Calculated properties

unmodified ZrN (100) surface, ordered monolayer of the carboxylic acid C13H26O2 (R-COOH → RCOO* + ½ H2, R = dodecyl), 3.18 molecules per nm², 1 per cell
functional: rev-vdW-DF2
remark: this kind of calculation missed its lab check; such tilts were far too large
tilt of the tails from the surface normal: 53 degrees

hydroxyl-terminated hexagonal La2O3(0001) with a surface OH density of 10.0 nm⁻², band of the antisymmetric Hf-O stretch of O bonded to Hf and three La (mixed with the antisymmetric La-O stretch of O bonded to Hf and three La; one mode per cell) at the reacting site after the step O-H* + O-HfCl3* → (O)2HfCl2* + HCl (earlier: HfCl4 binds at O-H and loses Cl as HCl), 1.2 nm² cell
functional: r²SCAN+rVV10
remark: one of several forms of this termination; the product may have lower forms
mean length of the stretching bonds: 2.022 Å
Cartesian force constant between the bond's two atoms (along the bond): 9.9 eV/Å²

gas-phase reaction RhCl3 + H2O2 → Rh(OOH)Cl2 + HCl
functional: PW6B95-D3(BJ)//ωB97X-D3(BJ)
remark: the same calculation in ωB97M-V missed its lab check on activation energies; the saddle lies below the separated products; a ground state's spin is unsure
activation enthalpy at 298 K (from separated reactants, singlet path): -32.7 kJ/mol

bare TiN(100), ordered monolayer of the alkyne C20H38 (R-C≡CH → RCC* + ½ H2, R = octadecyl), 4.48 molecules per nm², 2 per cell
functional: optB88-vdW on rev-vdW-DF2 geometries
remark: not checked against measurements
reaction energy per molecule (from the uncoated surface and the gas, negative if favourable): -2.52 eV

the aqueous cleavage of the Si-C bond of SiF3-CH3 (a cluster model of a low-k organosilicate) by water, 1 further explicit water, in pure water, associative path
functional: PBE0-D3(BJ)/SMD//B3LYP-D4
remark: this method missed its lab check
Gibbs energy of the intermediate relative to the separated reactants (adduct, 25 °C): 33.2 kJ/mol
Gibbs energy of the second transition state relative to the separated reactants (Si-C breaks and 2 H transfers, 25 °C): 157.9 kJ/mol

bare Ti(0001), surface Ti atom (bonded to 9 Ti, and to O and C of the adsorbate; level with the adsorbate-free surface's top heavy atom; one of 3 alike) beside reacted acetic acid (split into C2H3O (on Ti) and OH (on Ti)), coverage 0.84 per nm²
functional: r²SCAN on r²SCAN+rVV10 geometries
remark: other products may be lower
Bader charge of Ti (ground state): 0.48 e
Bader charge of Ti (with the core hole, counting its charge): -0.30 e
range of the initial-state Ti 2p3/2 shifts over the like atoms (highest less lowest): 0.29 eV

the reaction CH2CHCH2* → CH2CHCH* + H* on Al-terminated Ni2Al3(10-11)
functional: harmonic transition-state theory on optB88-vdW//rev-vdW-DF2
remark: the same calculation in rev-vdW-DF2 missed its lab check on barriers
log10 of the forward rate constant in s⁻¹ (200 °C): 1.0
log10 of the forward rate constant in s⁻¹ (300 °C): 3.2
log10 of the forward rate constant in s⁻¹ (400 °C): 4.8
log10 of the backward rate constant in s⁻¹ (300 °C, per site at unit coverages): 3.2

surface decomposition of MoOBr4* to MoOBr3* + Br* on the Si termination of Mo5Si3(110)
functional: harmonic transition-state theory on rev-vdW-DF2
remark: this method missed its lab check on barriers
log10 of the forward rate constant in s⁻¹ (200 °C): 11.8
log10 of the forward rate constant in s⁻¹ (300 °C): 12.0
log10 of the forward rate constant in s⁻¹ (400 °C): 12.1
log10 of the backward rate constant in s⁻¹ (300 °C, per site at unit coverages): 1.0
log10 of the reaction probability per collision from the gas (300 °C): 0.0

2H-stacked MoS2 (P63/mmc) in which antimony substitutes for 2.08% of the sulfur atoms (impurity density 7.7×10²⁰ cm⁻³), bulk layered crystal, periodic array of neutral dopants, at the undoped r2SCAN+rVV10 lattice, no spin-orbit coupling
functional: r²SCAN on r²SCAN+rVV10 geometries
remark: not checked against measurements
energy of the conduction valley at K relative to the band edge (undoped host): 0.064 eV
change on doping in the energy of the conduction valley at K relative to the band edge: 0.049 eV

free pair of neutral lutetium and mercury atoms, lowest electronic state found, classical scattering by the repulsive part of the potential, by centre-of-mass energy
functional: scalar-relativistic LDA
remark: not checked against measurements
momentum-transfer cross section (at 100 eV): 5.55 Å²
momentum-transfer cross section (at 300 eV): 3.65 Å²
momentum-transfer cross section (at 1000 eV): 2.18 Å²
momentum-transfer cross section (at 3000 eV): 1.29 Å²

amorphous In-Ga-Zn-O (In:Ga:Zn = 1:3:6), O atom (bonded to 1 In and 2 Ga; 3.33 Å from the defect) at an O vacancy (charge +2; the missing O was bonded to 1 Ga and 2 Zn; nearest metals Zn at 2.3 Å, Zn at 2.4 Å, Ga at 2.5 Å, Zn at 2.9 Å and Ga at 3.0 Å)
functional: r2SCAN
remark: such values missed their lab check; a learned potential made the glass
quadrupole coupling C_Q of ¹⁷O: 5.04 MHz
field-gradient asymmetry η: 0.32

AlN (aluminum nitride), Si_Al-Vac_N associate, net spin 0 μB at charge -2 and 1 μB at charge -3
functional: HISS
remark: one charge is never the lowest (negative U); one vibration describes it poorly; such barriers missed their lab check, and real ones can be far lower
classical capture barrier from the configuration-coordinate curves (electron capture at charge -2): 0.02 eV
Marcus capture barrier (electron capture at charge -2): 0.00 eV

CoSi2 (cobalt silicide) in Fm-3m, randomly distributed substitutional Co on Si sites, 12.1 per 100 lattice sites, or 18% of the Si sites, begun with parallel moments, atoms at rest, averaged over directions
functional: r²SCAN + Kubo-Greenwood on PBEsol geometries
remark: this functional tends to overestimate metals' moments
residual resistivity of one spin channel alone (spin parallel to the starting moments): 200 μΩ cm
residual resistivity of one spin channel alone (spin antiparallel to the starting moments): 680 μΩ cm

ZnSe (zinc selenide), N_Se-Vac_Se associate, charge +1, Cs symmetry, local vibrational mode: the highest of 4, mainly a stretch of Zn-N
functional: HSE06 at r²SCAN's lattice
remark: the structure may be metastable in r2SCAN
harmonic wavenumber (64-site cell, one k-point): 618 cm-1

4H-SiC, Al_C, on the hexagonal site of C, net spin 2 μB at charge +1 and 1 μB at charge 0
functional: r2SCAN
remark: the same atoms are lower as another defect; the spin is unsure; from an extrapolated curve; such barriers missed their lab check, and real ones can be far lower
classical capture barrier from the configuration-coordinate curves (electron capture at charge +1): 1.14 eV
classical capture barrier from the configuration-coordinate curves (hole capture at charge 0): 0.35 eV

reaction Ti(CH3)2Cp2(g) + 1/2 Si2H6(g) → TiSi(s) + 16/7 CpH(g) + 3/2 H2(g) + 4/7 CH4(g)
functional: CCSD(T) with measured sublimation enthalpies and rev-vdW-DF2's formation energy of the solid
reaction enthalpy at 298 K: 0.41 eV

gaseous TaCl(OH), name: chloro(hydroxo)tantalum
functional: binary-encounter-Bethe (BEB) theory on G0W0 levels//ωB97X-D3(BJ)
remark: not checked against measurements; a ground state's spin is unsure
total electron-impact ionization cross section at 50 eV: 11.3 Å²
total electron-impact ionization cross section at 70 eV: 11.6 Å²
total electron-impact ionization cross section at 100 eV: 11.1 Å²
total electron-impact ionization cross section at 200 eV: 8.65 Å²
total electron-impact ionization cross section at 500 eV: 5.04 Å²
total electron-impact ionization cross section at 1000 eV: 3.05 Å²

amorphous In-Zn-O with In:Zn = 1:3, Zn atom (bonded to 5 O; to 4 O without the defect; 2.64 Å from the defect) at interstitial H (charge -1; as a hydroxyl; nearest metals Zn at 2.2 Å, Zn at 2.4 Å, Zn at 2.5 Å, Zn at 2.5 Å and Zn at 2.6 Å)
functional: r2SCAN
remark: not checked against measurements; a learned potential made the glass; it may ionize in a larger cell; metals trap two of the electrons, and in HSE06 such forms are almost never as stable as charge +1; without the cell's charged background, about 0.2 eV higher per unit of positive charge; with the core hole its sign may differ
initial-state Zn 1s binding-energy shift (relative to its element's mean in the defect-free film): -0.49 eV
initial-state Zn 1s binding-energy shift (relative to the same atom without the defect): -0.31 eV

PH* + * → H* + P* on Al-terminated NiAl(100), with * a surface site
functional: harmonic transition-state theory on RPBE//rev-vdW-DF2
log10 of the forward rate constant in s⁻¹ (200 °C): 5.4
log10 of the forward rate constant in s⁻¹ (300 °C): 6.7
log10 of the forward rate constant in s⁻¹ (400 °C): 7.6
log10 of the backward rate constant in s⁻¹ (300 °C, per site at unit coverages): 1.1

Cu impurity at the bcc W Σ9 (114)[1-10] symmetric tilt GB, substituting for W, 4.69 solute atoms per nm²
functional: r²SCAN + Landauer transport
remark: this method missed its lab check on pure metals' clean boundaries; the functionals differ widely on the added resistance; may not be converged
specific resistance added to the clean boundary's: 0.41 fΩ m²
specific resistance: 1.73 fΩ m²
mean electron reflection probability: 60.1 %
Landauer conductance per area: 0.3468 ×10¹⁵ S/m²

MgO in Fm-3m, Mn on Mg's site, charge +1, spin 2, about D4h symmetry, nucleus: O with 1 Mn at 1.98 Å and 5 Mg at 2.12 to 2.26 Å, 1.98 Å from the atom with the most spin, mean of 4 alike
functional: HSE06
isotropic ¹⁷O hyperfine coupling a: -1.57 MHz
axial ¹⁷O hyperfine coupling b (A∥ = a + 2b): 1.52 MHz
quadrupole coupling eQVzz/h of ¹⁷O: -2.96 MHz
field-gradient asymmetry η: 0.12
net spin on the atom (in its Voronoi cell): 0.013 electrons
net p spin on the atom (in its PAW sphere): -0.002 electrons

α-Ga2O3 (R-3c) with Ge on 1.56% of the Ga sites (6.5×10²⁰ cm⁻³), periodic array of neutral dopants, at the undoped r2SCAN lattice, no spin-orbit coupling
functional: r2SCAN
remark: the same calculation in HSE06 missed its lab check
calculated change in the band gap (undoped host with as many electrons in jellium): -0.009 eV
optical effective mass (undoped host with as many electrons in jellium): 0.373 m_e
unscreened plasma energy (undoped host with as many electrons in jellium): 1.55 eV

the first transition state in the aqueous cleavage of the Si-O bond of Si(OH)3-OH by water, no further explicit waters, etchant at 1 mol/L, associative path; at this point: Si-O forms
functional: B3LYP-D4/C-PCM
Si-O distance (bond to the leaving group): 1.705 Å
magnitude of the imaginary frequency: 105 cm-1
Si-O distance (forming bond): 1.950 Å
angle between the forming bond and the bond to the leaving group: 82 degrees

ordered In0.25Al0.75P in P-43m, C_P, an ordered alloy
functional: r2SCAN
Bader charge of the C atom (defect charge -1): -2.55 e

oxidation by aqueous ClO⁻ of the Si-Si bond at a (100)-like Si(OH)F-Si edge site of the H-terminated Si10 cage model of silicon, 3 further explicit waters, etchant at 1 mol/L, an alternative to the lowest path found, one-step oxidation
functional: LC-ωPBE-D3(BJ)/SMD//B3LYP-D4
remark: this method missed its lab check; only the oxidant's O transfer was searched, and its Cl transfer may be much faster
Gibbs energy barrier at 25 °C (largest rise from the reactants or any minimum reached first): 44.6 kJ/mol

amorphous Ga-Zn-O with Ga:Zn = 5:1, O atom (bonded to 2 Ga and 1 Zn; 3.40 Å from the defect) at interstitial H (charge -1; as H on metal; nearest metals Ga at 1.5 Å, Zn at 2.2 Å, Ga at 2.7 Å, Ga at 3.0 Å and Ga at 3.3 Å)
functional: r2SCAN
remark: such values missed their lab check; a learned potential made the glass; usually not the lowest form at this charge; includes a lasting rearrangement of the glass
quadrupole coupling C_Q of ¹⁷O: 4.92 MHz
field-gradient asymmetry η: 0.52

monoclinic ZrO2 in P2_1/c, Pt_Zr, charge +1, spin 1/2, about C1 symmetry, nucleus: Zr with 7 O at 2.04 to 2.34 Å, 2.34 Å from the atom with the most spin
functional: r²SCAN on HSE06 geometries
net spin on the atom (in its Voronoi cell): -0.006 electrons

8-formula-unit CaTiO3 perovskite supercell with 2 Sr substituted for Ca and 2 Hf for Ti, one quasi-random cell, stress-free, space group Cc, pseudocubic axes a ≤ b ≤ c
functional: PBEsol on r²SCAN+rVV10 geometries
remark: not checked against measurements
mean Born effective charge of O along a: -2.94 e
mean Born effective charge of O along b: -2.94 e
mean Born effective charge of O along c: -2.74 e

non-crystalline In2O3, In atom (bonded to 5 O; to 6 O without the defect; 2.81 Å from the defect) at an O vacancy (charge 0; the missing O was bonded to 4 In; nearest metals In at 2.0 Å, In at 2.1 Å, In at 2.3 Å, In at 2.8 Å and In at 3.4 Å)
functional: r2SCAN
remark: not checked against measurements; a learned potential made the glass; the structure isn't a minimum in HSE06; it may ionize in a larger cell; with the core hole its sign may differ
initial-state In 1s binding-energy shift (relative to its element's mean in the defect-free film): 0.14 eV
initial-state In 1s binding-energy shift (relative to the same atom without the defect): 0.19 eV

a free-standing (100) film of 6 cation layers cut from non-polar orthorhombic (Pbcn) Hf0.5Zr0.5O2, indexed on a 4.9 × 5.7 × 5.2 Å cell, Hf and Zr in alternate planes, with 1 HF taken up on each face per 30 Å² cell
functional: one-shot HSE06 on r²SCAN+rVV10 orbitals and geometries
remark: not checked against measurements; sensitive to the arrangement of H; the k-mesh can miss a band edge
ionisation energy (mean of both faces): 8.88 eV
electron affinity (mean of both faces): 2.69 eV
calculated band gap (counting any surface states): 6.19 eV

Rh in Fm-3m, argon replacing rhodium at the pure edge (1/2)⟨110⟩ dislocation, Burgers vector 1/2⟨110⟩, line along ⟨112⟩, glide plane (111), one defect per 9.3 Å of line
functional: PBEsol
distance from Ar to its nearest atom (at the core): 2.62 Å
Löwdin charge of Ar (at the core): 0.28 e
distance of its best site from the core's centre: 3.1 Å
excess Voronoi volume of its best site in the clean core: 6.7 %

the aqueous cleavage of the Al-As bond of AlCl2(H2O)-AsH2 (a cluster model of AlAs) by H3PO4, 3 further explicit waters, etchant at 1 mol/L, a path on which the metal first binds the new group
functional: ωB97M-V/SMD//B3LYP-D4
remark: this method missed its lab check; includes the metal's uptake of water; the metal may hold too few waters
electronic energy of the product complex relative to the separated reactants: -180.3 kJ/mol